## body-centered cubic Mo, +4.5% shear, axes [001] and [110]
GGA-PBEsol results
remark: doubtful
E(ε) − E(0): 11.32 meV/atom